Compound  Symmetry  Case  Method  Density of states within about 0.4 eV of the Fermi level [states/eV per atom]
orthorhombic NbMoAg2Al4  Pmm2  neutral point defect Va_Al (site 1 of 4), 32-atom host supercell  DFT-r2SCAN  0.714
orthorhombic Nb7Mo5  Cmmm  point defect W_Mo (next to 4 Mo and 4 Nb), 1 out of 10  HISS  0.694